Simulation summary

Q: What does r²SCAN give for a neutral vacancy on the Li sublattice (VLi) (site 1 of 2) in Li2TaSbO6 (space group R3) (40-atom cell)?
A: The calculated widest gap near the Fermi level is 3.600 eV and the calculated gap between filled and empty levels is 0.000 eV.

Q: What does PBEsol give for the (110) surface of YAlSi (space group Cmcm) (11.1 Å film)?
A: The work function is 4.1 eV.

Task: estimate the PBE result for a neutral vacancy on the Ga sublattice (VGa) (site 3 of 3) in Ga3AlP3As (space group R3m) (32-atom cell, from the pure elements).
Answer: formation energy 4.1 eV

Q: What does PBE give for FeCo (space group Pm-3m) (remark: doubtful)?
A: The density of states within about 0.4 eV of the Fermi level is 0.694 states/eV per atom and the spin polarisation near the Fermi level is -54.44 %.

Task: estimate the PBEsol result for the (110) surface plane of WGe2 (tungsten germanide) (space group I4/mmm) (4.7 Å film).
Answer: mean distance to the nearest neighbour 2.611 Å, distance between the film's outermost nuclei 2.789 Å and shortest distance between two atoms 2.611 Å

Task: estimate the LDA result for TiSnGe4Si2O16 (space group Pmm2).
Answer: mean electron effective mass 1.21 electron masses

Task: estimate the MACE-MPA-0 (machine-learned potential) result for a neutral O vacancy (next to 6 Mg) in Mg3Zn2O5 (space group R-3m) (40-atom cell, from the pure elements).
Answer: formation energy 7.1 eV

Q: What does r²SCAN give for intermetallic Li3Pb (space group Fm-3m)?
A: The density of states within about 0.4 eV of the Fermi level is 0.296 states/eV per atom.

Q: What does PBEsol give for the (100) surface plane of NaZnSb (sodium zinc antimonide) (space group P4/nmm) (8.8 Å film)?
A: The surface energy is 0.4 J/m².

Task: estimate the MACE-MPA-0+D3(BJ) (machine-learned potential) result for the (110) surface plane of ZnO (zinc oxide) (space group F-43m) (6.5 Å film).
Answer: surface energy 1.2 J/m²

Task: estimate the PBE result for VCo4Ni3Si4 (vanadium cobalt nickel silicide) (space group Pm).
Answer: density of states within about 0.4 eV of the Fermi level 0.816 states/eV per atom

Task: estimate the PBE+D3 result for Mg2ZnCd3O6 (magnesium zinc cadmium oxide) (space group Cm).
Answer: volume 14 Å³ per atom